Relaxed structures from a DFT study of Ge on Al's site at the Sb core of the 90° Shockley partial in AlSb (F-43m)

They can include metastable forms and reference structures, such as a clean host or a free molecule. Learned potentials proposed many of the starting structures, and made any amorphous part.

The defect in the dipole's cell (Al287GeSb288, charge -1), relaxed in r2SCAN:
576
Lattice="21.3824 -21.4636 0.0156 23.9224 21.4636 -0.0279 0 0 17.4789" pbc="T T T"
Sb 22.249 -18.336 0.014
Al 24.75 -17.431 0.015
Sb 24.641 -14.754 0.009
Sb 17.072 -14.744 0.013
Al 19.603 -13.849 0.014
Sb 11.959 -11.172 0.025
Sb 19.567 -11.168 0.01
Al 22.098 -10.279 0.005
Sb 22.132 -7.6 0.005
Sb 29.677 -7.607 0.01
Al 9.371 -6.664 0.02
Al 17.095 -6.69 0.001
Sb 32.201 -4.128 0.047
Sb 39.481 -4.136 -0.006
Sb 9.278 -3.986 0.021
Sb 24.785 -4.023 0.004
Al 4.174 -3.117 0.017
Al 19.796 -3.127 0.002
Al 27.314 -3.117 0.001
Sb 20.17 -0.465 -0.002
Al 1.23 0.455 0.028
Sb 23.031 3.124 0.001
Sb 38.587 3.086 0.016
Sb 15.64 3.26 -0.005
Al 25.568 4.037 0.001
Al 41.111 4.039 -0.007
Al 18.131 4.082 0.005
Sb 18.204 6.736 0.011
Sb 25.69 6.714 0.005
Sb 33.328 6.651 0.038
Al 20.704 7.615 0.005
Al 28.225 7.603 0.011
Al 35.872 7.58 0.005
Sb 20.727 10.281 0.011
Sb 28.266 10.284 0.006
Al 15.713 11.12 0.043
Al 23.228 11.186 0.001
Al 30.799 11.179 0.019
Sb 23.191 13.862 0
Sb 30.771 13.864 0
Al 18.172 14.664 -0.004
Al 25.699 14.762 -0.005
Sb 25.583 17.438 -0.016
Al 20.546 18.311 -0.012
Sb 3.783 -0.45 0.095
Al 8.663 0.436 0.063
Al 33.304 3.944 0.091
Sb 15.686 13.775 0.079
Al 34.708 -3.293 0.21
Al 15.101 0.673 0.319
Sb 35.245 -0.68 0.738
Al 12.736 0.663 1.402
Sb 37.89 -0.671 1.937
Sb 13.324 -3.889 2.02
Al 13.261 -6.593 2.117
Sb 31.345 -0.51 2.127
Al 26.477 0.463 2.109
Sb 11.945 3.17 2.058
Al 7.072 4.082 2.141
Al 14.388 4.156 2.148
Al 9.483 7.64 2.119
Sb 18.487 -18.321 2.196
Al 21.003 -17.419 2.2
Sb 20.876 -14.746 2.195
Sb 28.372 -14.722 2.169
Al 15.756 -13.886 2.198
Al 23.392 -13.854 2.191
Sb 15.752 -11.183 2.19
Sb 23.35 -11.179 2.187
Sb 30.837 -11.174 2.159
Al 33.364 -10.359 2.184
Al 18.294 -10.278 2.196
Al 25.861 -10.276 2.186
Al 10.695 -10.229 2.214
Sb 33.343 -7.716 2.161
Sb 18.334 -7.589 2.201
Sb 25.892 -7.604 2.177
Sb 10.708 -7.516 2.201
Al 20.88 -6.704 2.19
Al 28.413 -6.73 2.169
Sb 5.494 -3.992 2.209
Sb 21.014 -4.022 2.2
Sb 28.499 -4.05 2.183
Al 38.253 -3.316 2.196
Al 31.015 -3.193 2.205
Al 15.972 -3.065 2.161
Al 23.561 -3.116 2.185
Al 8.021 -3.037 2.245
Sb 23.916 -0.447 2.167
Al 19.048 0.444 2.219
Al 42.791 0.475 2.156
Sb 4.611 3.118 2.183
Sb 19.3 3.118 2.191
Sb 26.84 3.129 2.174
Al 37.181 3.894 2.198
Al 21.808 4.027 2.191
Al 29.419 3.997 2.182
Sb 37.135 6.615 2.182
Sb 21.929 6.701 2.191
Sb 29.507 6.689 2.187
Sb 14.451 6.797 2.179
Al 16.966 7.605 2.199
Al 24.44 7.614 2.19
Al 32.062 7.565 2.232
Sb 16.978 10.258 2.218
Sb 24.483 10.293 2.19
Sb 32.092 10.274 2.203
Al 19.47 11.157 2.198
Al 27.003 11.197 2.189
Sb 19.43 13.825 2.194
Sb 26.98 13.878 2.184
Al 21.919 14.738 2.185
Al 29.505 14.789 2.188
Sb 21.802 17.412 2.174
Al 24.289 18.329 2.168
Sb 23.929 21.001 2.173
Al 35.835 -6.878 2.311
Sb 16.553 -0.447 2.257
Al 5.106 0.463 2.253
Sb 34.535 3.033 2.327
Sb 35.791 -4.219 2.428
Sb 7.708 -0.365 2.413
Al 33.791 0.449 2.66
Sb 12.776 -0.403 3.935
Al 38.9 0.451 4.238
Al 29.591 -10.328 4.35
Sb 14.504 -7.518 4.338
Al 32.101 -6.901 4.334
Al 12.168 -2.999 4.265
Sb 27.594 -0.459 4.332
Sb 41.488 -0.463 4.279
Al 30.101 0.454 4.256
Sb 15.555 3.114 4.314
Al 41.105 4.029 4.345
Al 10.743 4.12 4.267
Sb 10.726 6.774 4.292
Sb 22.257 -18.333 4.383
Al 24.759 -17.431 4.385
Sb 17.069 -14.756 4.377
Sb 24.634 -14.761 4.377
Al 19.601 -13.859 4.378
Al 27.134 -13.863 4.369
Sb 11.961 -11.183 4.39
Sb 19.568 -11.18 4.374
Sb 27.083 -11.197 4.368
Al 22.096 -10.288 4.371
Al 14.488 -10.228 4.365
Sb 29.578 -7.674 4.36
Sb 22.133 -7.61 4.367
Al 17.069 -6.656 4.381
Al 24.657 -6.707 4.359
Al 9.454 -6.538 4.392
Sb 32.087 -4.264 4.376
Sb 39.482 -4.108 4.411
Sb 17.171 -3.968 4.394
Sb 24.782 -4.03 4.366
Sb 9.484 -3.807 4.395
Al 4.147 -3.13 4.383
Al 19.763 -3.106 4.381
Al 27.308 -3.135 4.366
Sb 3.778 -0.459 4.376
Al 15.276 0.428 4.413
Al 1.253 0.462 4.357
Al 22.715 0.455 4.389
Sb 23.046 3.124 4.371
Sb 30.667 3.091 4.394
Sb 38.562 3.112 4.364
Sb 8.246 3.257 4.358
Al 18.058 4.007 4.369
Al 25.583 4.035 4.361
Sb 33.324 6.64 4.444
Sb 18.171 6.68 4.382
Sb 25.706 6.717 4.368
Al 13.222 7.639 4.367
Al 20.676 7.581 4.374
Al 28.24 7.62 4.366
Al 35.873 7.567 4.375
Sb 13.212 10.282 4.38
Sb 20.713 10.253 4.377
Sb 28.292 10.31 4.367
Al 15.729 11.104 4.41
Al 23.214 11.169 4.376
Al 30.829 11.227 4.378
Sb 23.178 13.846 4.371
Sb 30.84 13.933 4.366
Al 18.187 14.685 4.392
Al 25.685 14.748 4.366
Sb 25.564 17.423 4.355
Al 20.544 18.331 4.35
Sb 20.157 -0.446 4.454
Al 33.29 3.932 4.512
Sb 15.718 13.752 4.462
Al 34.511 -3.318 4.607
Al 8.826 0.668 4.698
Sb 34.007 -0.692 5.145
Al 11.187 0.655 5.781
Sb 31.349 -0.678 6.312
Sb 11.916 3.166 6.435
Sb 15.77 -11.152 6.546
Sb 30.837 -11.186 6.536
Sb 33.329 -7.68 6.539
Sb 18.342 -7.589 6.548
Sb 25.859 -7.624 6.549
Al 28.378 -6.772 6.55
Al 20.881 -6.704 6.546
Al 13.259 -6.595 6.546
Sb 21.026 -4.029 6.55
Sb 13.315 -3.887 6.54
Sb 37.898 -0.516 6.476
Al 26.463 0.479 6.54
Al 42.774 0.459 6.468
Al 14.41 4.038 6.514
Al 29.381 4.041 6.548
Sb 14.439 6.704 6.537
Al 9.489 7.621 6.494
Sb 26.967 13.857 6.549
Al 29.49 14.761 6.546
Sb 21.804 17.423 6.538
Al 24.293 18.338 6.538
Sb 23.954 21.015 6.512
Sb 18.463 -18.334 6.562
Al 20.985 -17.434 6.567
Sb 20.863 -14.757 6.567
Sb 28.367 -14.717 6.571
Al 23.381 -13.867 6.564
Al 15.798 -13.841 6.562
Sb 23.334 -11.191 6.56
Al 18.311 -10.27 6.557
Al 25.846 -10.293 6.551
Al 33.346 -10.326 6.576
Al 10.697 -10.233 6.574
Sb 10.709 -7.521 6.572
Al 35.833 -6.862 6.65
Sb 28.448 -4.103 6.562
Sb 5.468 -4.027 6.559
Al 30.966 -3.314 6.559
Al 38.216 -3.2 6.573
Al 7.982 -3.062 6.561
Al 23.571 -3.12 6.553
Al 15.929 -3.033 6.602
Sb 23.939 -0.455 6.563
Al 4.892 0.451 6.604
Al 18.836 0.45 6.623
Sb 4.604 3.127 6.559
Sb 19.274 3.108 6.558
Sb 26.822 3.144 6.555
Al 21.797 4.012 6.552
Al 37.277 4.016 6.584
Al 7.075 4.087 6.57
Sb 21.922 6.691 6.558
Sb 29.493 6.721 6.559
Sb 37.192 6.702 6.559
Al 16.943 7.578 6.568
Al 24.438 7.6 6.553
Al 32.045 7.599 6.6
Sb 16.964 10.239 6.596
Sb 24.48 10.279 6.557
Sb 32.087 10.297 6.57
Al 19.465 11.131 6.564
Al 27.001 11.177 6.554
Sb 19.44 13.797 6.565
Al 21.92 14.743 6.554
Sb 35.804 -4.206 6.724
Sb 7.38 -0.443 6.655
Sb 34.74 3.083 6.703
Sb 16.223 -0.362 6.772
Al 35.467 0.493 7.027
Sb 11.153 -0.43 8.296
Al 11.797 -3.027 8.627
Al 39.148 0.443 8.608
Al 30.357 0.474 8.603
Al 10.755 4.104 8.633
Sb 24.636 -14.759 8.749
Al 27.126 -13.819 8.743
Sb 19.563 -11.17 8.749
Sb 27.088 -11.158 8.741
Al 14.5 -10.259 8.737
Al 22.093 -10.282 8.746
Al 29.6 -10.285 8.713
Sb 14.541 -7.566 8.709
Sb 22.108 -7.603 8.737
Sb 29.621 -7.626 8.732
Al 32.163 -6.787 8.75
Al 17.097 -6.69 8.741
Al 24.627 -6.704 8.725
Sb 39.476 -4.136 8.73
Sb 17.228 -4.013 8.736
Sb 24.783 -4.024 8.74
Al 19.796 -3.128 8.74
Al 27.315 -3.12 8.745
Sb 20.171 -0.466 8.738
Sb 27.77 -0.455 8.66
Sb 41.654 -0.471 8.688
Al 22.698 0.457 8.725
Sb 8.309 3.122 8.724
Sb 23.032 3.123 8.74
Sb 30.697 3.129 8.705
Sb 15.638 3.263 8.737
Al 25.569 4.037 8.74
Al 41.11 4.038 8.733
Al 18.131 4.081 8.746
Sb 25.69 6.713 8.744
Sb 10.718 6.755 8.678
Al 13.223 7.607 8.719
Al 20.704 7.615 8.746
Al 28.226 7.602 8.75
Al 35.873 7.582 8.745
Sb 13.208 10.259 8.739
Sb 28.267 10.284 8.746
Al 23.229 11.186 8.742
Sb 23.187 13.862 8.741
Sb 30.772 13.865 8.74
Al 18.173 14.663 8.739
Al 25.697 14.761 8.735
Sb 25.582 17.437 8.724
Al 20.544 18.309 8.726
Sb 22.247 -18.339 8.754
Al 24.747 -17.435 8.755
Sb 17.071 -14.745 8.752
Al 19.601 -13.851 8.753
Sb 11.96 -11.171 8.764
Al 9.372 -6.664 8.76
Sb 32.184 -4.088 8.793
Sb 9.279 -3.986 8.761
Al 4.174 -3.118 8.757
Sb 3.781 -0.452 8.835
Al 8.663 0.434 8.803
Al 1.229 0.453 8.767
Sb 38.586 3.087 8.756
Al 33.305 3.949 8.833
Sb 18.204 6.736 8.754
Sb 33.329 6.654 8.778
Sb 20.727 10.281 8.753
Al 15.714 11.119 8.781
Al 30.799 11.179 8.758
Sb 15.679 13.778 8.837
Al 34.7 -3.286 8.955
Al 15.101 0.675 9.06
Sb 35.245 -0.675 9.48
Al 12.736 0.665 10.143
Sb 37.892 -0.669 10.677
Sb 13.326 -3.889 10.76
Al 26.48 0.462 10.847
Sb 11.944 3.172 10.799
Sb 18.486 -18.323 10.936
Al 21.001 -17.421 10.94
Sb 20.873 -14.749 10.935
Sb 28.368 -14.724 10.91
Al 15.756 -13.886 10.939
Al 23.388 -13.858 10.932
Sb 15.751 -11.183 10.93
Sb 23.345 -11.185 10.928
Sb 30.826 -11.183 10.895
Al 18.294 -10.279 10.937
Al 25.853 -10.274 10.929
Sb 33.383 -7.747 10.915
Sb 18.333 -7.589 10.942
Sb 25.843 -7.607 10.898
Sb 10.709 -7.515 10.941
Al 20.879 -6.705 10.934
Al 28.367 -6.747 10.931
Al 13.264 -6.593 10.858
Sb 28.5 -4.052 10.925
Sb 5.494 -3.993 10.949
Sb 21.014 -4.023 10.939
Al 38.261 -3.313 10.939
Al 15.973 -3.065 10.901
Al 23.561 -3.118 10.923
Sb 31.343 -0.472 10.852
Sb 23.918 -0.449 10.907
Al 42.79 0.473 10.896
Sb 4.609 3.117 10.923
Sb 19.3 3.117 10.932
Sb 26.841 3.129 10.913
Al 37.182 3.895 10.939
Al 21.809 4.026 10.931
Al 29.42 3.999 10.924
Al 7.07 4.08 10.881
Al 14.387 4.158 10.893
Sb 37.135 6.616 10.922
Sb 21.929 6.701 10.931
Sb 29.507 6.69 10.928
Sb 14.449 6.8 10.933
Al 9.48 7.632 10.861
Al 16.963 7.61 10.939
Al 24.441 7.614 10.93
Sb 24.484 10.293 10.93
Sb 32.093 10.275 10.943
Al 19.466 11.159 10.938
Al 27.004 11.195 10.929
Sb 19.42 13.827 10.942
Sb 26.98 13.877 10.923
Al 21.912 14.737 10.926
Al 29.505 14.789 10.928
Sb 21.799 17.412 10.913
Al 24.287 18.328 10.908
Sb 23.928 21.001 10.914
Al 33.347 -10.386 10.959
Al 10.696 -10.229 10.954
Al 31.024 -3.154 11
Al 8.021 -3.038 10.985
Sb 16.554 -0.447 10.996
Al 19.049 0.443 10.959
Al 5.105 0.462 10.993
Al 32.062 7.567 10.973
Sb 16.971 10.263 10.96
Al 35.851 -6.857 11.091
Sb 34.537 3.035 11.068
Sb 35.797 -4.209 11.165
Sb 7.707 -0.365 11.153
Al 33.788 0.453 11.405
Ge 31.277 -6.293 11.656
Sb 12.776 -0.403 12.675
Al 12.168 -2.998 13.005
Sb 41.488 -0.464 13.02
Al 38.899 0.449 12.981
Al 30.105 0.456 12.997
Al 10.742 4.125 13.008
Sb 10.726 6.778 13.036
Sb 22.259 -18.332 13.123
Al 24.761 -17.428 13.125
Sb 17.068 -14.756 13.117
Sb 24.637 -14.757 13.117
Al 19.6 -13.86 13.118
Al 27.136 -13.852 13.11
Sb 11.961 -11.183 13.13
Sb 19.568 -11.18 13.115
Sb 27.097 -11.185 13.107
Al 22.096 -10.288 13.112
Al 29.621 -10.34 13.106
Al 14.489 -10.228 13.106
Sb 29.552 -7.694 13.129
Sb 22.132 -7.611 13.114
Sb 14.507 -7.517 13.08
Al 17.072 -6.657 13.124
Al 24.656 -6.712 13.102
Al 9.454 -6.538 13.131
Sb 17.172 -3.969 13.134
Sb 24.777 -4.034 13.106
Sb 9.484 -3.807 13.135
Al 4.146 -3.129 13.123
Al 19.765 -3.108 13.121
Al 27.298 -3.13 13.09
Sb 3.779 -0.459 13.117
Sb 27.598 -0.456 13.072
Al 1.253 0.463 13.097
Al 22.717 0.453 13.129
Sb 15.555 3.114 13.055
Sb 23.048 3.123 13.111
Sb 30.667 3.093 13.139
Sb 38.562 3.111 13.104
Sb 8.247 3.259 13.098
Al 18.057 4.009 13.107
Al 25.585 4.033 13.101
Al 41.105 4.028 13.086
Sb 18.17 6.682 13.121
Sb 25.706 6.716 13.108
Al 20.675 7.582 13.113
Al 28.242 7.617 13.108
Al 35.873 7.567 13.116
Al 13.217 7.659 13.119
Sb 20.711 10.254 13.116
Sb 28.293 10.308 13.108
Al 15.713 11.117 13.147
Al 23.212 11.17 13.114
Al 30.829 11.227 13.118
Sb 23.177 13.846 13.109
Sb 30.84 13.933 13.106
Al 18.169 14.681 13.143
Al 25.684 14.748 13.104
Sb 25.563 17.423 13.094
Al 20.542 18.33 13.091
Sb 32.115 -4.268 13.156
Sb 39.483 -4.11 13.154
Sb 20.159 -0.447 13.194
Al 15.276 0.428 13.152
Sb 33.324 6.641 13.184
Sb 13.195 10.301 13.163
Al 33.29 3.933 13.253
Sb 15.699 13.763 13.25
Al 34.546 -3.347 13.367
Al 8.827 0.669 13.438
Sb 34.012 -0.717 13.88
Al 11.187 0.656 14.521
Sb 33.184 -7.541 15.047
Sb 31.35 -0.701 15.046
Sb 37.896 -0.523 15.217
Al 42.775 0.46 15.208
Sb 11.916 3.168 15.174
Al 9.497 7.643 15.239
Sb 18.464 -18.333 15.301
Al 20.986 -17.432 15.306
Sb 20.866 -14.755 15.306
Sb 28.376 -14.706 15.309
Al 23.384 -13.863 15.303
Al 15.798 -13.841 15.302
Sb 15.771 -11.152 15.286
Sb 23.343 -11.187 15.299
Sb 30.882 -11.167 15.29
Al 18.311 -10.269 15.298
Al 25.857 -10.289 15.29
Al 10.697 -10.234 15.314
Al 33.353 -10.152 15.335
Sb 18.348 -7.589 15.292
Sb 25.885 -7.62 15.288
Sb 10.708 -7.521 15.312
Al 28.406 -6.75 15.324
Al 20.89 -6.705 15.295
Al 13.259 -6.595 15.286
Sb 28.436 -4.09 15.293
Sb 5.468 -4.027 15.298
Sb 21.026 -4.03 15.292
Sb 13.315 -3.887 15.279
Al 30.957 -3.335 15.32
Al 38.212 -3.209 15.318
Al 7.982 -3.061 15.3
Al 23.571 -3.122 15.293
Al 15.93 -3.034 15.341
Sb 23.941 -0.457 15.303
Al 4.894 0.455 15.344
Al 26.464 0.478 15.28
Sb 4.608 3.132 15.299
Sb 19.274 3.108 15.296
Sb 26.823 3.143 15.296
Al 14.409 4.04 15.253
Al 21.797 4.012 15.29
Al 29.384 4.034 15.296
Al 37.275 4.013 15.324
Al 7.078 4.097 15.309
Sb 14.439 6.705 15.277
Sb 21.922 6.692 15.296
Sb 29.494 6.716 15.303
Sb 37.192 6.7 15.299
Al 16.941 7.583 15.306
Al 24.438 7.599 15.292
Al 32.045 7.598 15.34
Sb 16.959 10.243 15.33
Sb 24.48 10.279 15.295
Sb 32.086 10.296 15.31
Al 19.46 11.132 15.302
Al 27 11.178 15.293
Sb 19.443 13.797 15.304
Sb 26.968 13.858 15.287
Al 21.921 14.743 15.294
Al 29.49 14.761 15.284
Sb 21.805 17.423 15.278
Al 24.293 18.339 15.278
Sb 23.954 21.016 15.252
Al 35.695 -6.925 15.427
Sb 7.38 -0.442 15.395
Al 18.836 0.451 15.362
Sb 34.739 3.077 15.44
Sb 35.82 -4.249 15.482
Sb 16.224 -0.364 15.51
Al 35.463 0.484 15.76
Sb 11.153 -0.429 17.035
Al 30.366 0.447 17.345
Al 39.147 0.441 17.346
Sb 14.54 -7.567 17.448
Al 32.239 -6.83 17.388
Al 11.796 -3.026 17.365
Sb 27.769 -0.455 17.402
Sb 41.654 -0.47 17.428
Al 10.756 4.107 17.373
Sb 10.721 6.757 17.418
Al 13.22 7.625 17.45
Sb 13.207 10.273 17.449
Al 27.131 -13.813 17.48
Sb 27.102 -11.151 17.479
Al 14.499 -10.26 17.476
Al 29.616 -10.273 17.451
Al 24.661 -6.706 17.472
Sb 17.228 -4.013 17.476
Al 22.697 0.458 17.463
Sb 8.31 3.125 17.462
Sb 30.7 3.109 17.451
